Calculated properties

We ran r2SCAN+rVV10 on the Mössbauer signal from 119Sn nuclei in monoclinic NaYSn2Br8 (P2/m) and found that its Sn IS vs. CaSnO3 or SnO2 is 4.20 mm/s, its quadrupole splitting (QS) at the Sn site is 0.31 mm/s, its electric field gradient V_zz at Sn is -3.32 ×10²¹ V/m² and its electric field gradient asymmetry η at the tin nucleus is 0.91.
We ran r²SCAN on the Mössbauer signal from 119Sn nuclei in hexagonal Hf4SnPN2 (P-6m2) and found that its Sn IS vs. CaSnO3 or SnO2 is 1.95 mm/s, its quadrupole splitting (QS) at the Sn site is 1.89 mm/s, its electric field gradient V_zz at Sn is -22.8 ×10²¹ V/m² and its electric field gradient asymmetry η at the tin nucleus is 0.00.
We ran r²SCAN on the Mössbauer signal from 119Sn nuclei in tetragonal Ti4SnSb2 (I-42d) and found that its Sn IS vs. CaSnO3 or SnO2 is 1.79 mm/s, its quadrupole splitting (QS) at the Sn site is -0.02 mm/s, its electric field gradient V_zz at Sn is 0.29 ×10²¹ V/m² and its electric field gradient asymmetry η at the tin nucleus is 0.00.
When the Mössbauer signal from 119Sn nuclei in orthorhombic BaMgIn2Sn (Imm2) is calculated with r²SCAN, the Sn IS vs. CaSnO3 or SnO2 is 1.97 mm/s, the quadrupole splitting (QS) at the Sn site is 1.35 mm/s, the electric field gradient V_zz at Sn is -16.3 ×10²¹ V/m² and the electric field gradient asymmetry η at the tin nucleus is 0.14.
We ran r²SCAN on the 119Sn Mössbauer spectrum of CoIn2SnO6 (R3) and found that its Sn IS vs. CaSnO3 or SnO2 is 0.27 mm/s, its quadrupole splitting (QS) at the Sn site is -0.21 mm/s, its electric field gradient V_zz at Sn is 2.58 ×10²¹ V/m² and its electric field gradient asymmetry η at the tin nucleus is 0.00.
When the Mössbauer signal from 119Sn nuclei in monoclinic Ba2SrSn2As4 (C2/m) is calculated with r2SCAN+rVV10, the Sn IS vs. CaSnO3 or SnO2 is 2.45 mm/s, the quadrupole splitting (QS) at the Sn site is 1.57 mm/s, the electric field gradient V_zz at Sn is -18.1 ×10²¹ V/m² and the electric field gradient asymmetry η at the tin nucleus is 0.53.
We ran r²SCAN on the Mössbauer signal from 119Sn nuclei in tetragonal NiZnSn (P4/nmm) and found that its Sn IS vs. CaSnO3 or SnO2 is 1.95 mm/s, its quadrupole splitting (QS) at the Sn site is 0.83 mm/s, its electric field gradient V_zz at Sn is -10.1 ×10²¹ V/m² and its electric field gradient asymmetry η at the tin nucleus is 0.01.
We ran r²SCAN on the Mössbauer signal from 119Sn nuclei in hexagonal Y3ZnAl3Sn2 (P-62m) and found that its Sn IS vs. CaSnO3 or SnO2 is 1.78 mm/s, its quadrupole splitting (QS) at the Sn site is 1.13 mm/s, its electric field gradient V_zz at Sn is -13.6 ×10²¹ V/m² and its electric field gradient asymmetry η at the tin nucleus is 0.00.